DFT results

trigonal Ba2CaO3 [P-3m1, no. 164], neutral oxygen monovacancy | r²SCAN | change in total cell magnetization due to one vacancy 1.07 μ_B
Ti2PbC MAX phase | r²SCAN | formation enthalpy -0.68 eV per atom
triclinic SrZnFe(PO4)2 [P-1, no. 2] | HSE06 | theoretical min. direct gap 3.79 eV | ρ_calc 4.20 g cm⁻³ | energy above the lowest-energy combination of other phases 22 meV/atom
Y5Ir3 [P4/ncc], (111) surface | r²SCAN | specific surface energy 1.25 J m-2
tetragonal TiPd2 [I4/mmm, no. 139] | r²SCAN | formation enthalpy -0.65 eV per atom
monoclinic MnPtSb6 [C2/m, no. 12] | r²SCAN | cell volume per atom 26.6 Å^3/atom
CrMnCoSi [F-43m] | r²SCAN | magnetic moment 0.50 μ_B/atom
orthorhombic Sc2SnTe [Cmcm, no. 63] | r2SCAN+rVV10 | ρ_calc 5.74 g cm⁻³ | energy above the lowest-energy combination of other phases 41 meV/atom | crystal binding energy relative to isolated atoms 4.60 eV per atom | Fermi-level density of states 0.50 per eV per atom